Computed values

cerium-doped R3m InGaZnO4 with a dopant concentration of 1.4×10²¹ cm⁻³ (11.1% of the zinc sites), periodically doped crystal, Ga and Zn segregated by layer, neutral dopants, cell held at the pristine r2SCAN size and shape, no spin-orbit interaction / r2SCAN (remark: not checked against measurements) / mean energy of the lowest majority-spin Ce f level in the conduction band (above the valence band edge): 3.16 eV / bottom of the lowest majority-spin Ce f level in the conduction band (above the valence band edge): 3.15 eV / top of the lowest majority-spin Ce f level in the conduction band (above the valence band edge): 3.16 eV / filling of the lowest majority-spin Ce f level in the conduction band: 90 % / share on Ce of the lowest majority-spin Ce f level in the conduction band: 98 %
amorphous-phase As2Se3, reaction As-As + HF → As-F + H-As of one molecule with one As-As bond, one 2.57 Å As–As bond picked for a low transition state, attacked As bonded to 2 Se and 1 As, leaving As bonded to 2 Se and 1 As at 93° and 104° to the bond / rev-vdW-DF2 on r2SCAN+rVV10 geometries (remark: barely checked against measurements; a learned potential made the glass; other bonds change too; probably about 0.2 eV too low, to judge by coupled cluster on molecules; the highest of 2 saddles) / barrier height ΔE‡ relative to the infinitely separated molecule and glass: 0.64 eV / transition-state energy above the molecule's lowest state beside the bond: 0.95 eV
O vacancy near the amorphous HfO2/amorphous SiO2 interface (model 2), 1.0 Å into the amorphous HfO2 from interface 1, total charge 0, reaction: the O vacancy + H2 → 2 H on its cations / HSE06 (remark: one path at one site in one model; the H2 is bound to the site; not checked against measurements) / relative energy of the initial state (zero: separated neutral site and H2 gas molecule): 0.58 eV / energy of the transition state with respect to the neutral site plus free H2: 0.65 eV / energy of the final state with respect to the neutral site plus free H2: -0.69 eV
gas-phase ligand exchange between MoF5 and SiCl4 to form MoClF4 and SiCl3F / CCSD(T)//ωB97X-D3(BJ) (remark: not checked against measurements) / H(products) − H(reactants) at 298 K: -63.0 kJ/mol
hydroxyl-covered monoclinic HfO2(-111) with OH densities of 2.3 nm⁻² (terminal) and 2.3 nm⁻² (bridging), O atom (in C2H6GaO; bonded to H and Ga, and to Hf of the surface) of the adsorbed product of the step O-GaEt2* + H2O → O-GaEt(OH)* + C2H6 (earlier: GaEt3 binds at O-H and loses Et as C2H6), surface coverage 0.76 nm⁻² / PBEsol ΔSCF on r2SCAN+rVV10 geometries (remark: its lab check passed, but had no case like this; the product may have lower forms) / O 1s binding energy (referenced to the vacuum level of the adsorbate-free surface, calibrated to one measured line): 537.18 eV / O 1s CLS relative to the substrate component: 1.83 eV
elementary step CH3CH2OH* → CH3CHOH* + H* on C6H6-covered Mo(110) with 1.7 preadsorbed C6H6 per nm², surface cell area 1.75 nm² / rev-vdW-DF2 (remark: this method missed its lab check on clean surfaces' barriers) / activation energy (E_a) relative to the adsorbed reactant state: 0.60 eV / activation barrier for the back reaction starting from separately adsorbed products: 0.99 eV
Ag at the (310)[001] Σ5 STGB of bcc W, replacing W, 6.3 solute atoms per nm² / PBEsol + Landauer transport (remark: the same calculation in r2SCAN missed its lab check on pure metals' clean boundaries; the solute changed the boundary's structure; may not be converged) / solute contribution to the specific grain boundary resistance: 0.82 fΩ m² / AR: 1.84 fΩ m² / average electron reflection coefficient: 63.7 % / conductance per area from the Landauer formula: 0.3454 ×10¹⁵ S/m²
Al at the Si site near the SiO2-on-Al0.25Ga0.75N polar-face interfaces, 1.3 Å from the N-face Al0.25Ga0.75N (000-1) interface (interface 2) into the amorphous SiO2, bonded to 1 N + 3 O / TASK (remark: one site in one model; involves a charge at which the stack's own anions bond to each other; the same calculation in HSE06 missed its lab check) / defect effective U parameter centered on charge state 0: 0.19 eV